{"compound": "RuCp adsorbed on Al-terminated RuAl(100) precovered with 7.4 Al per nm²", "system": "1.07 nm² cell", "method": "rev-vdW-DF2", "adsorbate net charge from Bader charge analysis [e]": -2.37, "work function change upon adsorption, ΔΦ [eV]": -0.61, "wavenumber of the stiffest harmonic adsorbate mode [cm-1]": 3155}
{"compound": "reaction Rh(acac)(cod)* → Rh(cod)* + acac* on Rh(111) precovered with 23.5 B per nm²", "system": "1.57 nm² cell, acac: acetylacetonate, cod: 1,5-cyclooctadiene", "method": "rev-vdW-DF2", "remark": "this method missed its lab check on clean surfaces' barriers; the layer has a lower arrangement that the search missed; the barrier may be far too high, as the path may not begin at the reactant's lowest pose; the saddle has no imaginary mode on a rigid slab; the surface itself rearranges; the search may have missed a lower arrangement of the layer; DFT didn't follow the whole path; the saddle is mainly another motion than the bond's breaking", "E_TS relative to the gas-phase reactant [eV]": -2.16}
{"compound": "bare Cu(100) surface", "system": "surface Cu atom (bonded to 8 Cu, and to Cl and Mo of the adsorbate; level with the adsorbate-free surface's top heavy atom) beside intact adsorbed MoO2Cl2, coverage 0.99 per nm²", "method": "PBEsol ΔSCF on r2SCAN+rVV10 geometries", "remark": "its lab check passed, but had no case like this; at best metastable, as a reacted form is lower", "Cu 2p3/2 BE (vs. E_F, one-point calibration to experiment) [eV]": 932.76, "Cu 2p3/2 relative binding energy (substrate line set to zero) [eV]": -0.05}
{"compound": "SiH₄ adsorbed on (112)-oriented, Si-terminated tetragonal WSi₂ after predeposition of 14.5 Si atoms per nm²", "system": "1.24 nm² cell", "method": "RPBE//rev-vdW-DF2", "remark": "the same calculation in rev-vdW-DF2 missed its lab check on clean surfaces; the surface itself rearranges; the layer rearranges into a lower form than its reference; an adsorbed state may be short-lived; the search may have missed a lower arrangement of the layer", "binding energy to the surface (negative if bound) [eV]": -0.09, "change in adsorption energy relative to the clean surface (positive = weaker binding) [eV]": -0.19}
{"compound": "a Si vacancy with added H near the interface of Si4O5N2 on Si(001)", "system": "1.0 Å into the Si from interface 1", "method": "HSE06 hybrid DFT", "remark": "one site in one model; the defect moves or rebonds away from this site", "total spin magnetisation in charge state -1 [μ_B]": 0.00, "d_min of the H atom (bond to Si, q = -1) [Å]": 1.486, "IAO atomic charge of H for the defect in charge state -1 [e]": -0.04}
{"compound": "Zr substituting for Mo next to O substituting for S in free-standing single-layer 2H-MoS₂", "method": "dielectric-dependent range-separated hybrid r2SCAN", "thermodynamically stable charge state with the Fermi level at mid-gap [e]": -1, "most positive stable charge state [e]": 1, "most negative stable charge state [e]": -2}
{"compound": "In-Ga-Zn oxide (amorphous, 2:1:1 metal atomic ratio)", "system": "O atom (neighbours Ga at 1.82 Å (which has 4 O), Zn at 1.99 Å (4 O), In at 2.09 Å (5 O); 2.85 Å from the defect) at an O vacancy (charge +2; the missing O was bonded to 2 In and 1 Ga; nearest metals In at 2.2 Å, Ga at 2.9 Å, Zn at 3.2 Å, In at 3.4 Å and Ga at 3.8 Å), 1 eV broadening, energy scale calibrated to ZnO's measured peak", "method": "r2SCAN with a full core hole", "remark": "not checked against measurements; a learned potential made the glass", "O K-edge absorption cross section at the 1st of 3 peaks [Mb]": 1.06, "oxygen K-edge photoabsorption cross section at peak 2 of 3 [Mb]": 0.92, "O K-edge NEXAFS cross section at the 3rd of 3 maxima [Mb]": 0.44}
{"compound": "formation of CH₃N(CH₂)NH₂* and H* from (CH₃)₂NNH₂* on the Mo(110) slab with EtCp preadsorbed at a surface density of 2.3 nm⁻²", "system": "1.75 nm² cell", "method": "optB88-vdW//rev-vdW-DF2", "remark": "the same calculation in rev-vdW-DF2 missed its lab check on clean surfaces' barriers; any barrier to entering the layer is left out", "E_TS relative to the gas-phase reactant [eV]": -0.06}
{"compound": "B_Ga substitutional defect at the 180° DW on (11-20) in wz-GaN", "system": "the armchair inversion boundary, charge 0, one defect per 114 Å² of wall", "method": "HSE06 on r2SCAN+rVV10 geometries", "remark": "not checked against measurements", "binding energy of the defect to the domain wall, positive for attraction [eV]": 0.277, "magnitude of the energy change of the defect from one domain to the other [eV]": 0.000}
{"compound": "silanol-terminated SiO₂ (α-cristobalite, (101) face) with 4.9 single ≡Si–OH sites per nm²", "system": "Mn atom (in HMnO; bonded to O, and to 2 O of the surface) of the adsorbed product of the step O-Mn(EtCp)* + H2O → O-Mn(OH)* + EtCpH (earlier: Mn(EtCp)2 binds at O-H and loses EtCp as EtCpH), coverage 0.61 per nm²", "method": "HSE06 ΔSCF on r2SCAN+rVV10 geometries", "remark": "its lab check passed, but had no case like this; its calibration, in a metal, may not carry over; the product may have lower forms; less sure, as electrons probably drifted into a level that the hole pulls down; about the mean of a spin-split line; less sure for a transition metal in a compound", "Mn 2p3/2 binding energy (referenced to the vacuum level of the adsorbate-free surface, calibrated to one measured line) [eV]": 648.33}
{"compound": "single Sb adatom on a clean TiN(111) slab terminated by Ti", "method": "transition-state theory on r2SCAN+rVV10 with rev-vdW-DF2's prefactor", "remark": "this method missed its lab check on barriers; the program warned about an electronic state; the slab's magnetism may be an artefact", "hop frequency per pathway in the easiest direction at 25 °C [s⁻¹]": 5.3e+09, "hop frequency per pathway in the easiest direction at 100 °C [s⁻¹]": 1.6e+10, "hop frequency per pathway in the easiest direction at 250 °C [s⁻¹]": 5.6e+10}
{"compound": "bixbyite In₂O₃", "system": "tellurium at the oxygen position (Te_O), net spin 1 μB at charge +3 and 0 μB at charge +2, in a metastable form at charge +2", "method": "r2SCAN meta-GGA", "remark": "it has rearranged away from the named sites; one charge is never the lowest (negative U); from an extrapolated curve; such barriers missed their lab check, and real ones can be far lower", "E_b,n (classical, CC diagram, q = +3 before capture) [eV]": 0.01, "E_b (Marcus), electron capture, q = +3 [eV]": 0.01}
{"compound": "reaction Si2Cl6* → 2 SiCl3* on Si-terminated tetragonal MoSi2(112) precovered with 16.9 Si per nm²", "system": "1.24 nm² cell", "method": "harmonic transition-state theory on rev-vdW-DF2", "remark": "this method missed its lab check on clean surfaces' barriers; the surface itself rearranges; the layer rearranges into a lower form than its reference; the layer has a lower arrangement that the search missed; counts from the reactant's rearranged layer; a lower path, on which other bonds change too, may exist; DFT didn't follow the whole path; may be too fast, as any rise to the separated fragments isn't counted", "log₁₀ of the forward rate constant k_f (s⁻¹) at 200 °C": 5.2, "log₁₀ of the forward rate constant k_f (s⁻¹) at 300 °C": 6.6, "log₁₀ of the forward rate constant k_f (s⁻¹) at 400 °C": 7.5}
{"compound": "regular gallium–oxygen bond near the interface of Al₂O₃ on GaN(0001)", "system": "0.1 Å into the amorphous Al2O3 from interface 1, the Ga face, (0001), of GaN against Al2O3, total charge 0, reaction: among the atoms of Ga-O + HF, a step that breaks Ga-O, Al-F, O-H and Al-F and forms Ga-F, O-H, O-Al and O-Al", "method": "HISS", "remark": "one path at one site in one model; a more direct path may be much lower; not checked against measurements", "forward reaction barrier [eV]": 2.14, "activation energy of the reverse reaction [eV]": 0.86}
{"compound": "In-Ga-Zn oxide (amorphous, 2:3:1 metal atomic ratio)", "system": "O atom (bonded to 1 In and 2 Ga; 2.72 Å from the defect) at an O vacancy holding two H (charge 0; as two H on metals; the missing O was bonded to 2 In and 2 Ga; nearest metals Ga at 2.2 Å, In at 2.3 Å, In at 2.4 Å, Ga at 2.5 Å and In at 3.4 Å)", "method": "LAK on r2SCAN geometries", "remark": "such values missed their lab check; a learned potential made the glass", "NQCC C_Q for ¹⁷O [MHz]": -4.42}
{"compound": "reaction CH2C(CH2)NC* → CH2CCH2* + CN* on Ni-terminated δ-Ni2Si(100) (axes b < a < c) precovered with 8.6 SiCl per nm²", "system": "1.05 nm² cell", "method": "r2SCAN+rVV10//rev-vdW-DF2", "remark": "the same calculation in rev-vdW-DF2 missed its lab check on clean surfaces' barriers; the layer has a lower arrangement that the search missed; the layer rearranges into a higher form than its reference, and a lower one may exist; it binds differently on the clean surface", "ΔE_TS relative to the clean surface (gas-phase reference for both) [eV]": 3.73}
{"compound": "CoAl", "space_group": "No. 221", "system": "under a constant hydrostatic tension of 2 GPa, in tension along [111], other stresses relaxed, stress and strain counted from the hydrostatic state", "method": "DFT (PBEsol)", "true stress at 1% tensile strain [GPa]": 3.32, "true stress at 2.5% tensile strain [GPa]": 7.77, "true stress at 5% tensile strain [GPa]": 13.8, "true stress at 7.5% tensile strain [GPa]": 18.5, "true stress at 10% tensile strain [GPa]": 22.0, "true stress at 12.5% tensile strain [GPa]": 24.5}
{"compound": "fluorinated rutile SnO2(110), with 4.7 terminal F and 4.7 bridging F per nm²", "system": "recoil ejection of F from the surface, kick along the outward normal to the F atom, which has 1 F-Sn bond to the surface and is outermost, 1.29 nm² cell at 0 K", "method": "r2SCAN molecular dynamics", "remark": "not checked against measurements; not converged with the k-mesh; from the kinematics of one elastic head-on hit from behind, so not a sputtering threshold", "He ion energy required to give the threshold recoil in a head-on elastic collision [eV]": 7.88, "Ne ion energy required to give the threshold recoil in a head-on elastic collision [eV]": 4.54, "Ar ion energy required to give the threshold recoil in a head-on elastic collision [eV]": 5.19, "Kr ion energy required to give the threshold recoil in a head-on elastic collision [eV]": 7.52, "Xe ion energy required to give the threshold recoil in a head-on elastic collision [eV]": 10.3, "min. e-beam energy for threshold recoil [keV]": 37.8}
{"compound": "RuTi", "space_group": "No. 221", "system": "vacancy-assisted lanthanum migration, on Ti's site, paired with a vacancy of Ti, rich limits set by the pure elements or spontaneous vacancies, ignoring other compounds", "method": "r2SCAN meta-GGA", "remark": "this method missed its lab check; an upper bound; diffusion in real samples may be far faster", "Q with thermal equilibrium vacancies (Ru-rich limit) [eV]": 4.25, "Q with thermal equilibrium vacancies (Ti-rich limit) [eV]": 5.94}
{"compound": "the aqueous equilibrium [Ga(NH2OH)2(H2O)4]³⁺ + NH2OH ⇌ [Ga(NH2OH)3(H2O)3]³⁺ + H2O", "system": "ligand, in any protonation state: hydroxylamine", "method": "PBE0-D3(BJ)/SMD//B3LYP-D4 with no outer waters", "remark": "the same calculation in ωB97M-V/SMD missed its lab check; the method's mean absolute error on like measurements is 10.0 log units", "binding constant expressed as log10 K at 25 °C": 5.6}
{"compound": "hafnon (HfSiO₄)", "system": "cobalt at the hafnium position (Co_Hf), charge -2, spin 3/2, about Cs symmetry", "method": "DD-PBE0 on HSE06 geometries", "combined contribution of all cobalt atoms to the net spin magnetisation [electrons]": 2.81, "combined contribution of all hafnium atoms to the net spin magnetisation [electrons]": 0.00, "combined contribution of all oxygen atoms to the net spin magnetisation [electrons]": 0.17, "combined contribution of all silicon atoms to the net spin magnetisation [electrons]": 0.01}
{"compound": "clean cobalt (0001) surface", "system": "ordered monolayer of the phosphonic acid C11H26NO3P (R-PO(OH)2 → RPO3H* + ½ H2, R = 11-aminoundecyl), 3.81 molecules per nm², 1 per cell", "method": "r2SCAN+rVV10 on rev-vdW-DF2 geometries", "remark": "not checked against measurements; uncertain by about 0.2 μB", "change in slab spin moment due to the molecular overlayer (ferromagnetic state) [μB per molecule]": 0.4}
{"compound": "pristine AlN(10-10)", "system": "F atom (in F4Mo; bonded to Mo, and to Al of the surface; F-Mo 2.24 Å, F-surface Al 1.78 Å) of reacted MoF6 (split into F4Mo (on Al and N) and 2 × F (on Al)), coverage 1.08 per nm²", "method": "r2SCAN ΔSCF on r2SCAN+rVV10 geometries", "remark": "not checked against measurements; other products may be lower", "F 1s core-electron binding energy shift (ΔCEBE) relative to F bound to Mo in an isolated MoF₆ molecule [eV]": -2.75, "initial-state component of the F 1s binding energy shift with respect to F bound to Mo in gaseous MoF₆ [eV]": -1.87, "F 1s core-level shift minus its initial-state part, relative to F bonded to Mo in gas-phase MoF₆ [eV]": -0.88}
{"compound": "bixbyite Sc₂O₃", "system": "aluminum-hydrogen pair (Al_Sc–Hᵢ), charge +1, C1 symmetry", "method": "PBEsol at r2SCAN's lattice", "hydrogen–oxygen bond distance in the defect center [Å]": 1.015, "H...O separation between the hydrogen of the defect and the closest acceptor it points towards [Å]": 1.689, "average distance between the defect Al atom and 2 neighboring O atoms [Å]": 1.928}